First-principles data

DFT (PBE) run on BaPbSn2O6 [#225] (remark: doubtful: the cell and its end members may not have kept one structure) finished: ΔH_mix relative to BaSnO3 (Pm-3m) and PbSnO3 (Pm-3m) = -1.187 meV atom⁻¹